Computed values

Au5AgSb in P4/mmm by vdW-DF → ΔE_f 0.09 eV/atom
Ge₂S₂SeTe in Pm by LDA (remark: doubtful: it includes the strain energy of another functional's geometry) → ΔE_f -0.17 eV/atom
BaSiP2O8 in C2/m by LDA (remark: doubtful: it includes the strain energy of another functional's geometry) → ΔE_f -2.92 eV/atom
Ca₂BiTaO₆ in C2/m by PBEsol → ΔE_f -2.58 eV/atom
ZnSiCl₆ in R-3 by LDA (remark: doubtful: it includes the strain energy of another functional's geometry) → ΔE_f -1.26 eV/atom
In₄BP₃As₂ in Imm2 by revTPSS (remark: doubtful: it includes the strain energy of another functional's geometry) → ΔE_f -0.02 eV/atom
Ba₃SrGe₂O₈ in Amm2 by r²SCAN → ΔE_f -2.63 eV/atom
SbTeO in I4/mmm by optB86b-vdW (remark: doubtful: it includes the strain energy of another functional's geometry) → ΔE_f -0.68 eV/atom
Au₂In₂Sn in P-3m1 by RPA@r2SCAN → ΔE_f -0.12 eV/atom
KCdCO₃F in P-6m2 by PBEsol → ΔE_f -1.78 eV/atom
Fe2CoPt2Ni in P4mm by r2SCAN+rVV10 (remark: doubtful: it includes the strain energy of another functional's geometry) → ΔE_f -0.17 eV/atom
Sr₄Sn₃O₁₀ in I4/mmm by PBEsol → ΔE_f -2.39 eV/atom
InGaBi2 in Pmm2 by HSE06 (remark: doubtful: it includes the strain energy of another functional's geometry) → ΔE_f 0.07 eV/atom
potassium lead tribromide in R-3c by SCAN (remark: doubtful: it includes the strain energy of another functional's geometry) → ΔE_f -1.47 eV/atom
BeCd₂SSe₂ in Cm by PET-OMat-S+D3(BJ) (machine-learned potential) → ΔE_f -0.66 eV/atom
In3B2As2Sb3 in Cm by PET-OMAD-S (machine-learned potential) → ΔE_f 0.21 eV/atom
GeSnO₃ in Pm-3m by RPA@r2SCAN → ΔE_f -1.11 eV/atom
Cu₂InGaO₄ in P-6m2 by HSE06 → ΔE_f -1.27 eV/atom
Ta₄WSSe₉ in R3m by rVV10 → ΔE_f -0.71 eV/atom
LiNaPb2Cl6 in R3 by SevenNet-l3i5 (machine-learned potential) → ΔE_f -1.45 eV/atom
TlSbF₈ in Amm2 by PET-MAD-S 1.6 (machine-learned potential) → ΔE_f -2.23 eV/atom
VFe₃ in I4/mmm by MACE-MPA-0 (machine-learned potential) → ΔE_f -0.03 eV/atom
Al₅Sb₃Se₃ in Pmm2 by r2SCAN+D4 (remark: doubtful: it includes the strain energy of another functional's geometry) → ΔE_f -0.53 eV/atom
Na₂LiCa₆N₃S₃ in C2/m by PBEsol → ΔE_f -1.16 eV/atom